Simulation summary

Task: estimate the r2SCAN+rVV10 result for a gain peak (mostly the symmetric Si-H stretch of SiH3 bonded to Ge) in the infrared difference spectrum (after less before, reacting groups only, field normal to the surface, 20 cm-1 line width) of the step SiH4(g) → SiH3* + H* (at neighbouring atoms of two dimers in one row (bare Ge and bare Ge)) on bare Si(001)-2×1 (slab model with a cell area of 2.4 nm²) (remark: the product may have lower forms).
Answer: harmonic wavenumber 2207 cm^-1